Computed values

r2SCAN+rVV10 run on rock-salt lanthanum antimonide finished: relative total energy of the zincblende (ZB) structure = 627 meV/atom